Cr2S3 [R-3c] | r²SCAN | net magnetization 1.20 μB/atom
MnFe2TcO6 [R3] | r²SCAN+U | net magnetization 1.80 μB/atom